Cs2 Te5 in C2/m; r2SCAN meta-GGA; volume: 43.7 Å³ per atom
Pd2 Sb2 Y1 Zr1 in P-3m1; DFT-LDA; energy of formation: -0.91 eV per atom
Ga2SiSe in I-42d; TM (remark: doubtful: the cell isn't fully relaxed); volume: 22.9 Å³ per atom
Al3As3Si3Se2S in P31m; r2SCAN+D3(BJ); mean electron mass: 0.49 electron masses
Cd2 Ru1 Zr3 in P4/mmm; PET-OMat-S (machine-learned potential); bulk modulus: 102 GPa
KNaLi2Be4Sb3P in Cm; PBE0; theoretical band gap: 1.79 eV
Cl4 Pd1 Pt1 S4 in P-1; mBJ; theoretical band gap: 0.31 eV
NbNi2Si2 in I4/mmm; MACE-MPA-0 (machine-learned potential); shear modulus (Hill average): 71.77 GPa; Young's modulus (Hill average): 190.4 GPa; elastic constant C11: 242.1 GPa; elastic constant C12: 150.5 GPa; elastic constant C13: 146.7 GPa; elastic constant C33: 281.3 GPa
Al3 Hf2 Mn2 in P6/mmm; PET-OMat-S (machine-learned potential) (remark: not the ground state); shear modulus (Hill average): 61.74 GPa; Young's modulus (Hill average): 151.8 GPa; elastic constant C11: 174.3 GPa; elastic constant C12: 80.39 GPa; elastic constant C13: 36.95 GPa; elastic constant C33: 186.2 GPa
K2HfBr6 in C2/m; DFT (PBEsol); energy of formation: -1.75 eV per atom
Ga1 N1 Ti2 in R-3m, at 10 gigapascals; rev-vdW-DF2; volume: 12.3 Å³ per atom
Fe1 Ga12 Ru3 in Amm2, (001)-plane biaxial strain: +3.6%; HSE06 hybrid DFT (remark: without LO-TO splitting); top optical phonon: 340 cm⁻¹
Al2 Co2 Ti1 in I4/mmm, at 4 gigapascals; optB86b-vdW; volume: 12.8 Å³ per atom
C1 Ge3 Hf1 Si2 Sn1 in Cm; DFT-LDA; density of states within about 0.2 eV of the Fermi level: 0.171 states/eV per atom
ordered Cd0.5Hg0.25Zn0.25Se0.75S0.25 in Pmm2, (001)-plane biaxial strain: +1.2%; Stillinger-Weber (force field) (remark: without LO-TO splitting); top optical phonon: 411 cm⁻¹
C1 In1 La1 Ti2 in P4/mmm; DFT (PBEsol); bulk modulus: 103 GPa
Zr2TiAu in P4/mmm; HSE06 hybrid DFT; elastic Debye temperature: 307.4 K
Hf1 Pt1 Se6 Sn1 in R3, (0001)-plane biaxial strain: -1.2%; vdW-DF3-opt2; volume: 24.3 Å³ per atom
ZrTi3Au4 in P4mm; r2SCAN meta-GGA; lattice constant a: 4.790 Å; lattice constant c: 6.152 Å; density: 12.03 g/cm³; mean distance to the nearest neighbour: 2.762 Å
Cl6 Rb1 Sn2 Tl1 in R3; r2SCAN meta-GGA (remark: doubtful: it relaxed to a cell whose proportions differ from the given one's by over 8%); elastic constant C13: 4.99 GPa; elastic constant C33: 9.28 GPa; elastic constant C44: 2.53 GPa; Poisson's ratio (Hill average): 0.400; longitudinal speed of sound in a polycrystal: 1.768 km/s; transverse speed of sound in a polycrystal: 0.720 km/s
ordered BiSeI0.5Br0.5 in Pm, +0.8% uniaxial deformation along [001]; HSE06+D3 (remark: without LO-TO splitting); top optical phonon: 183 cm⁻¹
Ga3 Hf1 Rh6 Zr2 in Immm; r2SCAN meta-GGA; density of states within about 0.4 eV of the Fermi level: 0.290 states/eV per atom
ordered Mg0.75Zn0.25O in C2/m, (010)-plane biaxial strain: +1.6%; HSE06 hybrid DFT; theoretical band gap: 4.95 eV
NaAlAsH in P63mc, +1% uniaxial strain along [11-20]; r2SCAN meta-GGA; volume: 18.7 Å³ per atom